Calculated properties

GaMe3/Ag(111) (bare surface), coverage 0.87 per nm², intact; r²SCAN+rVV10; net Bader charge on the adsorbate -0.13 e; work function change on adsorption -0.15 eV
CH3CH2CH2C adsorbed on the Ir(100) surface; rev-vdW-DF2; net Bader charge on the adsorbate -0.31 e; work function change on adsorption (one adsorbate per 1.19 nm²) -0.54 eV; highest harmonic wavenumber of the adsorbate 3009 cm-1
MoO2Cl2 on the (110) surface of molybdenum precovered with 10.7 CO species per nm², 1.12 nm² cell; rev-vdW-DF2 (remark: it may split as it lands); net Bader charge on the adsorbate -1.26 e; work function change on adsorption 0.12 eV; highest harmonic wavenumber of the adsorbate 584 cm-1
InMe3 adsorbed on AlN(10-10), with one F on each top Al and one H on each top N, coverage 1.08 per nm², intact; r²SCAN+rVV10; net Bader charge on the adsorbate 0.04 e; vacuum level shift on adsorption -0.09 eV
Al(CH3)2Cl adsorbed on Al-terminated RuAl(100) precovered with 2.5 Me-amd per nm², 1.61 nm² cell, Me-amd: N,N'-dimethylacetamidinate; rev-vdW-DF2; net Bader charge on the adsorbate -0.42 e; work function change on adsorption 0.33 eV; highest harmonic wavenumber of the adsorbate 3021 cm-1
O* on chd-precovered Ru(10-15) (1.2 chd nm⁻²), 1.69 nm² cell, chd: 1,3-cyclohexadiene; rev-vdW-DF2; net Bader charge on the adsorbate -0.84 e; work function change on adsorption 0.11 eV; highest harmonic wavenumber of the adsorbate 540 cm-1
SiH3N(CH3)2 adsorbed on (112)-oriented, Si-terminated tetragonal WSi2 after prior adsorption of 12.9 O atoms/nm², 1.24 nm² cell; rev-vdW-DF2 (remark: the surface itself rearranges; may include a further rebuilding of the surface); net Bader charge on the adsorbate 0.09 e; work function change on adsorption -1.15 eV; highest harmonic wavenumber of the adsorbate 3087 cm-1
ZrCl4/amorphous HfO2 adsorption system with a bare substrate, coverage 0.84 per nm², intact; r²SCAN+rVV10 (remark: partly dissociated, with a bond stretched by over 18%; one small patch, and a learned potential made the glass; at best metastable, as a reacted form is lower in r2SCAN+rVV10); net Bader charge on the adsorbate -0.11 e; vacuum level shift on adsorption 1.03 eV
CoCp(CO)2 adsorbed on fluorinated anatase TiO2(101), with 5.2 terminal F and 5.2 bridging F per nm², coverage 0.86 per nm², intact; r²SCAN+rVV10 (remark: the gap nearly closes, so it's sensitive to the cell and method); net Bader charge on the adsorbate 0.95 e; vacuum level shift on adsorption -2.73 eV; magnitude of the adsorbate's Hirshfeld spin moment 0.95 μB
HfCp(NMe2)3 adsorbed on Si(111), with one Cl on each top Si atom, coverage 0.87 per nm², intact; r²SCAN+rVV10 (remark: the gap nearly closes, so it's sensitive to the cell and method); net Bader charge on the adsorbate 0.04 e; vacuum level shift on adsorption -0.11 eV
Si3H8 on Si-terminated NbSi2(10-12) with 16.3 F atoms per nm² preadsorbed, 1.53 nm² cell; rev-vdW-DF2 (remark: the surface itself rearranges; the layer rearranges into a lower form than its reference; it may split as it lands; the layer has a lower arrangement that the search missed; may include a further rebuilding of the surface); net Bader charge on the adsorbate 0.15 e; work function change on adsorption -0.97 eV; highest harmonic wavenumber of the adsorbate 2212 cm-1
Hf(NH3)I4(ads) on HfN(100) with Hf/N termination; rev-vdW-DF2; net Bader charge on the adsorbate -0.87 e; work function change on adsorption (one adsorbate per 1.03 nm²) -0.02 eV; highest harmonic wavenumber of the adsorbate 3449 cm-1